First-principles data

When a surface Hf atom (bonded to 6 O, and to O of the adsorbate; 1.1 Å below the adsorbate-free surface's top heavy atom) beside intact adsorbed acetylacetone (enol) on hydroxylated monoclinic HfO2(001), with 7.6 bridging OH per nm² (coverage 0.95 per nm²) is calculated with r²SCAN on r²SCAN+rVV10 geometries (remark: at best metastable, as a reacted form is lower), the ground-state q_Bader(Hf) is 2.65 e and the net Bader charge of the core-ionized hafnium atom, core-hole charge included is 2.80 e.